PBEsol ΔSCF on HSE06 geometries gives a Ge atom (bonded to 2 Si at 2.41 to 2.47 Å and 1 Ge at 2.50 Å; 0.0 Å from the defect's centre; 1.0 Å into the Si0.5Ge0.5 from the interface) at a Ge dangling bond (backed by two Si and one Ge) (charge -1; 1.0 Å into the Si0.5Ge0.5 from the interface) in a stack of SiO2 on unstrained Si0.5Ge0.5(001) (remark: atoms' shifts narrowly missed their lab check; one small model of the interface; the alloy is an ordered stand-in) a change in the same atom's Ge 2p binding energy on introducing the defect of -1.10 eV, a Ge 2p ΔBE, initial-state part (with defect minus without, same atom) of -0.98 eV and a contribution of final-state screening to the germanium 2p XPS shift compared with the same atom without the defect of -0.12 eV.
r²SCAN+rVV10 gives SiH3(NEt2) adsorbed on Si(100)-(2×1), with one H on each dimer atom (coverage 0.85 per nm², intact) (remark: not checked against measurements) an adsorption energy, defined as E(adsorbate/surface) − E(surface) − E(free adsorbate) of -0.44 eV.
transition-state theory on rev-vdW-DF2//r²SCAN+rVV10 gives the reaction OH* + nPrCOOH → C4H7O2* + H2O (nPrCOOH = butanoic acid) on a-HfO2 (6.7 OH/nm²) (1.19 nm² cell, gas at 10 Pa) (remark: this method missed its lab check on sticking probabilities; an upper limit; no saddle was found; one patch of a glass that a learned potential made; with estimated vibrations) a log10 of the fraction of impinging molecules that react at 250 °C of 0.0.
HSE06-D3(BJ)//r²SCAN+rVV10 predicts that the reaction HfH* + 3 F* → Hf vacancy + HfHF3(g) at a top Hf atom (originally bonded to 6 F) on HfF4(100) (1.52 nm² cell) (remark: not checked against measurements) has an E_des of the etch product of 3.10 eV.
r²SCAN+rVV10 gives tetragonal ZrO2 (P42/nmc) whose cation sites are 6.25% Y and 3.12% Ge and whose O sites are 1.56% vacant for charge compensation (stress-free, one quasi-random Zr29Y2GeO63 cell) an ECN of O of 3.3 and an average bond distance of O to its bonded neighbors of 2.140 Å.
transition-state theory on HSE06-D3(BJ)//r²SCAN+rVV10 predicts that (tert-butyl)(dimethylamino)dimethylsilane adsorbed on a-SiO2 (4.1 OH/nm²) (1.45 nm² cell, gas at 10 Pa) (remark: not checked against measurements; one patch of a glass that a learned potential made; the slab has a lower form) has a base-10 logarithm of the equilibrium fractional coverage of the intact adsorbate at 250 °C, without reactions of -5.0.
r²SCAN with spin–orbit coupling + Boltzmann transport with a constant mean free path gives B2 MgAg (Pm-3m) (r2SCAN structure) (remark: the same calculation in r2SCAN missed its lab check) a 295 K ordinary Hall coeff. (low field, − for electrons, + for holes) of 0.538 ×10⁻¹⁰ m³/C.
CCSD(T)//ωB97X-D3(BJ) gives gas-phase ligand exchange between TaBr5 and AlH(CH3)2 to form TaHBr4 and Al(CH3)2Br (remark: not checked against measurements) a reaction enthalpy ΔHr (298 K) of -57.4 kJ/mol.
HISS + one-dimensional multiphonon theory with HSE06 coupling gives an Al dopant on an In site (AlIn) in cubic diindium trioxide (on the In site with 6 O neighbours at a mean 2.18 Å, net spin 1 μB at charge +1 and 0 μB at charge 0, in a metastable form at charge +1) (remark: the host also self-traps holes; from an extrapolated curve; such values missed their lab check badly, and real capture can be far faster) a hole-capture cross section of the 0 charge state at 300 K, direct multiphonon process of 2.2e-15 cm².
ωB97X-D3(BJ) gives gaseous CrF4 (name: chromium tetrafluoride) a zero-point energy EZP of 0.259 eV, a harmonic frequency of the softest vibrational mode of 199 cm-1 and a highest normal-mode frequency (harmonic) of 804 cm-1.
LAK on r²SCAN geometries predicts that an O atom (bonded to 3 In; 3.81 Å from the defect) at an O vacancy (charge 0; the missing O was bonded to 3 In; nearest metals In at 1.8 Å, In at 1.8 Å, In at 2.1 Å, Ga at 3.6 Å and Zn at 3.7 Å) in amorphous In-Ga-Zn oxide (In:Ga:Zn = 3:1:2) (remark: such values missed their lab check; a learned potential made the glass) has an electric quadrupole coupling constant C_Q of the O-17 nucleus of 3.47 MHz.
RPBE ΔSCF on r²SCAN+rVV10 geometries predicts that a C atom (in C8H8O2Ru; bonded to H, 2 C and Ru; one of 4 alike) of reacted tricarbonyl(1,3-cyclohexadiene)ruthenium (split into C8H8O2Ru (on Ru) and CO (on Ru)) on bare Ru(0001) slab (coverage 0.99 per nm²) (remark: its lab check passed, but had no case like this; other products may be lower; a charge-transfer final state, so the main line may lie higher) has a C 1s BE (vs. EF, one-point calibration to experiment) of 284.03 eV.
r²SCAN+rVV10 gives the etch step NF3(g) → F (on 1 W) + NF2 (on 1 W) (NF3 breaking its N-F bond) on clean W(110) slab (1.13 nm² cell) a F-N separation at the saddle point (bond broken in the reaction) of 1.48 Å and a lower bound for the TS imaginary mode (magnitude) of 249 cm-1.
ωB97X-D3(BJ) gives gaseous SnCl4(thf)⁺ (doublet, in loosely held pieces, cation of: tetrachloro(tetrahydrofuran)tin) a smallest Sn–Cl separation of 2.247 Å and a tin–oxygen distance of 4.350 Å.
PW6B95-D3(BJ)//ωB97X-D3(BJ) predicts that the gas-phase protolysis Ir(EtCp)(chd) + HCl → Ir(chd)Cl + EtCpH (EtCpH: 1-ethylcyclopentadiene, chd: 1,3-cyclohexadiene) (remark: the same calculation in ωB97M-V missed its lab check on transition metals' reaction enthalpies) has a reaction enthalpy ΔHr (298 K) of 104.8 kJ/mol.
optB88-vdW//rev-vdW-DF2 gives the reaction O2* → 2 O* on Rh(111) precovered with 9.9 O per nm² (1.01 nm² cell) (remark: not checked against measurements; the layer rearranges into a higher form than its reference, and a lower one may exist; the search may have missed a lower arrangement of the layer) a ΔEr (each adsorbed species calculated separately) of -1.18 eV.
r²SCAN+rVV10 gives Li/1T-ZrS2 monolayer with one upper-face S monovacancy (one Li atom, no substrate) (where it lands from above) a Bader effective charge of Li, positive for electron loss of 0.91 e and a shortest Li–S interatomic distance of 2.37 Å.
ωB97M-V//ωB97X-D3(BJ) gives the gas-phase dissociation Ru(chd)(CO)⁺ → Ru(CO)⁺ + chd (chd: 1,3-cyclohexadiene) (remark: not checked against measurements; far from the other functionals) a ΔE of dissociation at 0 K of 3.28 eV.
DFT-r2SCAN gives H interstitial in low-density amorphous InGaZnO4 (5.53 g/cm³) (charge -1, with H bonded to Zn at 1.65 Å, Zn at 1.72 Å, and 2.73 Å from the nearest O) (remark: a learned potential made the glass; this method's wavenumbers just missed their lab check) a highest harmonic wavenumber of H of 1541 cm-1 and a QTAIM charge of H of -0.43 e.
rev-vdW-DF2//r²SCAN+rVV10 gives the reaction WCl5 → WCl4* + Cl* at a full inhibitor layer of bis(dimethylamino)dimethylsilane (bound by SiMe2(NMe2)2 → SiC4H12N* + C2H6N*; 1.1 per nm²), less one molecule per cell, on TiN (100), bare (1.78 nm² cell) (remark: not checked against measurements; its electronic state is in doubt) an apparent activation energy relative to the separated reactants of -4.51 eV, an ETS − EIS, with the adsorbed state as initial state (IS) of 0.91 eV, a ΔETS, inhibited minus uninhibited surface, each at its best site of -0.26 eV and an energy change of reaction from isolated reactants to adsorbed products of -5.46 eV.
scalar-relativistic MP2 predicts that a two-atom system of uncharged Co and Ag in free space (lowest electronic state found, relative to the separate atoms) (remark: not checked against measurements) has an interatomic potential energy U(r) at r = 0.7 Å of 576.4 eV, an interatomic potential energy U(r) at r = 0.8 Å of 337.7 eV, an interatomic potential energy U(r) at r = 0.9 Å of 207.3 eV, an interatomic potential energy U(r) at r = 1 Å of 131.3 eV, an interatomic potential energy U(r) at r = 1.2 Å of 53.14 eV and an interatomic potential energy U(r) at r = 1.4 Å of 21.58 eV.
TASK predicts that interstitial hydrogen near the interface between amorphous HfO2 and the underlying amorphous InGa3Zn2O8 (3.4 Å into the amorphous HfO2 from interface 2, bonded to 1 O at charge +1, bonded to 2 Hf at charge -1) (remark: one site in one model; a metastable level in HSE06; the same calculation in HSE06 missed its lab check) has a thermodynamic transition level ε(0/-1) relative to the valence band maximum of amorphous InGa3Zn2O8 of 1.04 eV.
DFT-r2SCAN predicts that InP (F-43m) (under a constant hydrostatic pressure of 8 GPa, in tension along [100], other stresses relaxed, stress and strain counted from the hydrostatic state) (remark: past the first instability in r2SCAN) has an enthalpy change ΔH at a tensile strain of 20% of 208.3 meV/atom, an enthalpy change ΔH at a tensile strain of 22.5% of 266.7 meV/atom, an enthalpy change ΔH at a tensile strain of 25% of 331.4 meV/atom, an enthalpy change ΔH at a tensile strain of 27.5% of 400.7 meV/atom, an enthalpy change ΔH at a tensile strain of 30% of 472.4 meV/atom and an enthalpy change ΔH at a tensile strain of 32.5% of 544.8 meV/atom.
r²SCAN on r²SCAN+rVV10 geometries predicts that a surface Cu atom (bonded to 9 Cu, and to C and Cr of the adsorbate; level with the adsorbate-free surface's top heavy atom; one of 2 alike) beside reacted Cr(CO)6 (split into C5CrO5 (on Cu) and CO (on Cu)) on bare Cu(111) (coverage 1.14 per nm²) (remark: other products may be lower) has a ground-state partial charge on Cu from Bader analysis of -0.03 e and a final-state Bader charge of Cu, including the core-hole charge of 0.48 e.
DD-PBE0 on HSE06 geometries gives Mg on Si's site next to a vacancy of C in 4H-SiC (P63mc) (4H polytype, charge -1, spin 1/2, on the hexagonal site of C and the quasi-cubic site of Si, about Cs symmetry, nucleus: C with 4 Si at 1.87 to 1.90 Å, 4.88 Å from the atom with the most spin, mean of 2 alike) an A_iso(¹³C) of 20.5 MHz, an axial component b of the carbon-13 hyperfine tensor (A∥ = a + 2b) of 2.68 MHz and a site spin magnetisation (Voronoi-cell integration) of 0.030 electrons.
RPBE//rev-vdW-DF2 predicts that CH2CHCHCH_ads → CHCHCHCH_ads + H_ads on aluminum-terminated theta-phase CuAl2(001) (remark: not checked against measurements) has a ΔEr (each adsorbed species calculated separately) of 0.64 eV.
ωB97M-V/SMD//B3LYP-D4 gives the aqueous cleavage of the Si-Si bond of Si(SiH3)(CH3)(OH)-SiH3 (a cluster model of silicon with carbon) by HF (3 further explicit waters, etchant at 1 mol/L, associative path) (remark: this method missed its lab check; the change with temperature is unreliable) a Gibbs free energy barrier at 80 °C (largest rise from the reactants or any preceding minimum) of 93.0 kJ/mol and a common logarithm of the transition-state theory (TST) rate per bond per second in 1 molar etchant at 80 °C of -0.9.
RPBE//rev-vdW-DF2 gives SiI2* → SiI* + I* on the Si-terminated tetragonal MoSi2(112) surface a TS energy vs. gas-phase reactant of -1.41 eV.
r²SCAN+rVV10 predicts that ClF3 on the AlN(0001) surface with 3/4 ML NH2 and 1/4 ML NH3 on the top Al atoms (coverage 1.00 per nm², intact) (remark: the slab has an unscreened polarization field; at best metastable, as a reacted form is lower in r2SCAN+rVV10) has a net Bader charge of the adsorbate of -0.39 e and an adsorption-induced change in vacuum level, ΔE_vac of 1.29 eV.
r²SCAN + Boltzmann transport with a constant mean free path gives NiAs-type NbS (P63/mmc) (r2SCAN structure) (remark: this method missed its lab check; the lattice has imaginary phonons at 295 K in one or more functionals) an ordinary Hall coefficient for B ∥ a and ωcτ ≪ 1 at 295 K (RH < 0 for electrons) of -1.95 ×10⁻¹⁰ m³/C, an ordinary Hall coefficient R0 in the low-field limit (T = 295 K, H ∥ c, negative for electrons) of -0.239 ×10⁻¹⁰ m³/C and an orientation-averaged normal Hall coefficient at 295 K (low field, negative for n-type conduction) of -1.38 ×10⁻¹⁰ m³/C.
CCSD(T)//ωB97X-D3(BJ) predicts that dissociative electron capture by gaseous RuF2(CO) to form the RuF2⁻ anion and neutral CO (remark: not checked against measurements) has an Eth (thermochemical, 0 K) of -1.08 eV.
r²SCAN + harmonic transition-state theory gives V_O defect in the interface region of a-SiO2 on a-InGaZnO4 (0.7 Å into the amorphous InGaZnO4 from interface 2, total charge +2, reaction: H in the O vacancy + H on a nearby anion → the vacancy + H2) (remark: one path at one site in one model; may include a change elsewhere in the stack; only H's modes are counted, with one too many at the saddle; no tunnelling; not checked against measurements) a H/D KIE for the forward step at 125 °C of 3.0, a H/D KIE for the forward step at 400 °C of 1.8, a factor by which the reverse reaction is faster with hydrogen than with deuterium at 125 °C of 1.7 and a factor by which the reverse reaction is faster with hydrogen than with deuterium at 400 °C of 1.4.